According to r²SCAN, the (21-30) surface of ZrTiMn3Si [P63mc] has a surface energy of 2.1 J/m2.

At the r2SCAN+rVV10 level, orthorhombic Ta37Si13 [Cmm2] (NSP calculation) shows a formation energy of -0.4 eV/atom.

At the r2SCAN+rVV10 level, trigonal selenium [P3121] shows a formation energy of 0.0 eV/atom. In the lab, Se (amorphous) shows a formation enthalpy of 1.2 kcal/mol (298 K, glassy).

At the r2SCAN+U level, triclinic WBiO4 [P-1] shows a calculated least direct gap of 1.78 eV.